First-principles data

When the (101̄0) face of hexagonal IrCaO₃ (space group P6₃22) (Ca termination above 2 O) is calculated with r2SCAN meta-GGA, the change in distance of the outermost Ca atoms from the slab midplane on relaxation is -0.24 Å.
When the (101̄2) face of trigonal SrBa₂O₃ (space group P3̄m1) (SrBa2O3 termination above SrBa2O3) is calculated with r2SCAN meta-GGA, the change in distance of the outermost O atoms from the slab midplane on relaxation is -0.13 Å, the change in distance of the outermost Ba atoms from the slab midplane on relaxation is 0.05 Å and the change in distance of the outermost Sr atoms from the slab midplane on relaxation is -0.16 Å.